{"compound": "tetragonal ordered BaMgAl0.25Ga0.75", "space_group": "No. 107", "system": "ε = +1.5% along [110], all other strain components zero", "method": "r2SCAN", "mean distance to the nearest neighbour [Å]": 3.109, "shortest distance from Mg to its first shell of neighbours [Å]": 2.851, "longest distance from Mg to its first shell of neighbours [Å]": 2.935}
{"compound": "hexagonal lithium niobite", "space_group": "No. 194", "system": "ε = -3.6% along [11-20], all other strain components zero", "method": "HSE06", "mean distance to the nearest neighbour [Å]": 2.068, "shortest distance from O to its first shell of neighbours [Å]": 2.059, "longest distance from O to its first shell of neighbours [Å]": 2.126}
{"compound": "orthorhombic intermetallic Mn2CoPb3", "space_group": "No. 65", "system": "keeping the Mn2CoSn3 lattice", "method": "PBEsol", "mean distance to the nearest neighbour [Å]": 2.634, "mean distance from the Pb site to its 6 nearest neighbours [Å]": 2.653}
{"compound": "monoclinic cesium silver sulfide (CsAgS3)", "space_group": "No. 15", "system": "+2% biaxial strain in (001), no Poisson relaxation", "method": "HSE06", "mean distance to the nearest neighbour [Å]": 2.440, "shortest distance from Ag to its first shell of neighbours [Å]": 2.373, "longest distance from Ag to its first shell of neighbours [Å]": 2.373}
{"compound": "cubic intermetallic Zn2La", "space_group": "No. 227", "system": "keeping the Zn2Gd lattice", "method": "PBEsol", "mean distance to the nearest neighbour [Å]": 2.851, "mean distance from the La site to its 16 nearest neighbours [Å]": 3.197}
{"compound": "monoclinic intermetallic FePt2Mn6", "space_group": "No. 12", "system": "keeping the FePt2Ni6 lattice", "method": "r2SCAN", "mean distance to the nearest neighbour [Å]": 2.486, "mean distance from the Mn site to its 12 nearest neighbours [Å]": 2.557}
{"compound": "monoclinic CsHSb2MoO9", "space_group": "No. 14", "system": "keeping the CsHP2MoO9 lattice", "method": "r2SCAN", "mean distance to the nearest neighbour [Å]": 1.783, "mean distance from the Sb site to its 4 nearest neighbours [Å]": 1.931}
{"compound": "H4Pb2CuO4Br2", "space_group": "P4mm", "system": "on the lattice of H4Pb2CuO4Cl2", "method": "r2SCAN", "mean distance to the nearest neighbour [Å]": 1.510, "mean distance from the Br site to its first shell of neighbours [Å]": 2.435}
{"compound": "cubic iron chromium sulfide", "space_group": "No. 227", "system": "ε = +1% along [001], all other strain components zero", "method": "PBEsol", "mean distance to the nearest neighbour [Å]": 2.268, "shortest distance from Cr to its first shell of neighbours [Å]": 2.362, "longest distance from Cr to its first shell of neighbours [Å]": 2.369}
{"compound": "monoclinic In8Al2P8BiSb", "space_group": "No. 6", "system": "+2% biaxial strain in (010), no Poisson relaxation", "method": "r2SCAN", "mean distance to the nearest neighbour [Å]": 2.558}
{"compound": "SrCaAsN", "space_group": "Cmcm", "system": "on the lattice of SrCaAuN", "method": "r2SCAN", "mean distance to the nearest neighbour [Å]": 2.525, "mean distance from the As site to its 2 nearest neighbours [Å]": 2.712}
{"compound": "monoclinic strontium copper chromium sulfide (SrCuCrS3)", "space_group": "No. 11", "system": "UUDD spin arrangement", "method": "PBEsol", "mean distance to the nearest neighbour [Å]": 2.419}
{"compound": "rhombohedral indium lead antimonide (InPbSb)", "space_group": "No. 160", "system": "keeping the InSnSb lattice", "method": "r2SCAN", "mean distance to the nearest neighbour [Å]": 3.012, "mean distance from the Pb site to its 6 nearest neighbours [Å]": 3.183}
{"compound": "trigonal ordered Ge0.5Si4.5C", "space_group": "No. 156", "system": "keeping the SnSi9C2 lattice", "method": "r2SCAN+rVV10", "mean distance to the nearest neighbour [Å]": 2.195, "mean distance from the Ge site to its 4 nearest neighbours [Å]": 2.382}
{"compound": "Hf2Ni2AlAs", "space_group": "I-42d", "system": "+2% uniaxial strain along [001], other dimensions held", "method": "HSE06", "mean distance to the nearest neighbour [Å]": 2.539, "shortest distance from As to its first shell of neighbours [Å]": 2.532, "longest distance from As to its first shell of neighbours [Å]": 2.532}
{"compound": "monoclinic HfTi2PdNi3P4", "space_group": "No. 6", "system": "+2% biaxial strain in (001), no Poisson relaxation", "method": "r2SCAN", "mean distance to the nearest neighbour [Å]": 2.366, "shortest distance from Pd to its first shell of neighbours [Å]": 2.424, "longest distance from Pd to its first shell of neighbours [Å]": 3.058}
{"compound": "hexagonal intermetallic Ti6ZnBi2", "space_group": "No. 189", "system": "keeping the Zr6ZnBi2 lattice", "method": "r2SCAN", "mean distance to the nearest neighbour [Å]": 2.800, "mean distance from the Ti site to its first shell of neighbours [Å]": 3.182}
{"compound": "monoclinic ordered Ba0.25Sr0.25Ca0.5ZnGe", "space_group": "No. 12", "system": "keeping the BaSrCa2Zn4Sn4 lattice", "method": "r2SCAN", "mean distance to the nearest neighbour [Å]": 2.902, "mean distance from the Ge site to its 3 nearest neighbours [Å]": 2.664}
{"compound": "tetragonal strontium magnesium palladium antimonide (Sr2MgPd4Sb3)", "space_group": "No. 115", "system": "+3.6% biaxial strain in (100), no Poisson relaxation", "method": "r2SCAN", "mean distance to the nearest neighbour [Å]": 2.873, "shortest distance from Pd to its first shell of neighbours [Å]": 2.719, "longest distance from Pd to its first shell of neighbours [Å]": 2.779}
{"compound": "cubic strontium aluminum niobate", "space_group": "No. 225", "system": "+3% biaxial strain in (001), no Poisson relaxation", "method": "HSE06", "mean distance to the nearest neighbour [Å]": 2.125, "shortest distance from O to its first shell of neighbours [Å]": 1.906, "longest distance from O to its first shell of neighbours [Å]": 2.007}
{"compound": "rhombohedral ordered In0.375Al0.625Sb0.875As0.125", "space_group": "No. 160", "system": "keeping the Ga3Al5Sb7As lattice", "method": "r2SCAN", "mean distance to the nearest neighbour [Å]": 2.601, "mean distance from the In site to its 4 nearest neighbours [Å]": 2.721}
{"compound": "Mn2CoIn", "space_group": "F-43m", "system": "+2.4% biaxial strain in the (001) plane, other dimensions held", "method": "PBEsol", "remark": "doubtful", "mean distance to the nearest neighbour [Å]": 2.623, "shortest distance from Co to its first shell of neighbours [Å]": 2.623, "longest distance from Co to its first shell of neighbours [Å]": 2.623}
{"compound": "monoclinic ordered TaSe0.25S2.75", "space_group": "No. 6", "system": "+2% biaxial strain in (010), no Poisson relaxation", "method": "r2SCAN+D3(BJ)", "mean distance to the nearest neighbour [Å]": 2.474, "shortest distance from Se to its first shell of neighbours [Å]": 2.457, "longest distance from Se to its first shell of neighbours [Å]": 2.639}
{"compound": "tetragonal intermetallic CoIn3", "space_group": "No. 136", "system": "+1.6% biaxial strain in (100), no Poisson relaxation", "method": "r2SCAN", "mean distance to the nearest neighbour [Å]": 2.615, "shortest distance from In to its first shell of neighbours [Å]": 2.592, "longest distance from In to its first shell of neighbours [Å]": 2.755}
{"compound": "Pb2CdTe3", "space_group": "I4/mmm", "system": "on the lattice of Hg2CdTe3", "method": "r2SCAN", "mean distance to the nearest neighbour [Å]": 2.991, "mean distance from the Pb site to its 6 nearest neighbours [Å]": 3.074}
{"compound": "tetragonal ruthenium(IV) oxide", "space_group": "No. 136", "system": "+1% biaxial strain in (110), no Poisson relaxation", "method": "r2SCAN", "mean distance to the nearest neighbour [Å]": 1.948, "shortest distance from Ru to its first shell of neighbours [Å]": 1.940, "longest distance from Ru to its first shell of neighbours [Å]": 2.005}
{"compound": "CoPtAgAl3", "space_group": "I4/mmm", "system": "on the lattice of CoNiAgAl3", "method": "r2SCAN", "mean distance to the nearest neighbour [Å]": 2.519, "mean distance from the Pt site to its 8 nearest neighbours [Å]": 2.514}
{"compound": "tetragonal lead cobalt sulfide (PbCoS2)", "space_group": "No. 129", "system": "keeping the BaCoS2 lattice", "method": "r2SCAN", "mean distance to the nearest neighbour [Å]": 2.504, "mean distance from the Pb site to its 14 nearest neighbours [Å]": 3.570}
{"compound": "4H-zinc sulphide", "system": "ε = -3% along [1-100], all other strain components zero", "method": "HSE06", "mean distance to the nearest neighbour [Å]": 2.320, "shortest distance from Zn to its first shell of neighbours [Å]": 2.319, "longest distance from Zn to its first shell of neighbours [Å]": 2.336}
{"compound": "skippenite (Bi2Se2Te)", "system": "ε = +3.6% along [0001], all other strain components zero", "method": "HSE06+D3", "mean distance to the nearest neighbour [Å]": 2.931, "shortest distance from Bi to its first shell of neighbours [Å]": 2.856, "longest distance from Bi to its first shell of neighbours [Å]": 3.229}
{"compound": "CoPtAl6", "space_group": "R3m", "system": "on the lattice of CoNiAl6", "method": "PBEsol", "mean distance to the nearest neighbour [Å]": 2.619, "mean distance from the Pt site to its 12 nearest neighbours [Å]": 2.682}
{"compound": "triclinic lutetium copper oxide (Lu3CuO6)", "space_group": "No. 2", "system": "ε = +3% along [010], all other strain components zero", "method": "r2SCAN", "mean distance to the nearest neighbour [Å]": 2.044, "shortest distance from Cu to its first shell of neighbours [Å]": 1.854, "longest distance from Cu to its first shell of neighbours [Å]": 1.917}